Compound  Space group  Theory  Result  measured
ScOF  P21/m  r²SCAN  density 3.87 g cm⁻³; energy relative to the most stable decomposition products 30 meV per atom; E_coh 6.63 eV per atom  -
YTaO4  Cmc21  r²SCAN  density 7.05 g cm⁻³; energy relative to the most stable decomposition products 89 meV per atom; E_coh 7.38 eV per atom  YTaO4 (phase not stated): density = 7.5 g/cm³ (Nb-activated phosphor)
ThAsPo  P4/nmm  r²SCAN+rVV10  density 10.01 g cm⁻³; E_coh 5.01 eV per atom; D(E_F) 0.213 per eV per atom  -
strontium lead sulfide Sr₃PbS₄  Pm3̄m  r²SCAN  density 4.54 g cm⁻³; energy relative to the most stable decomposition products -3 meV per atom; E_coh 4.53 eV per atom  -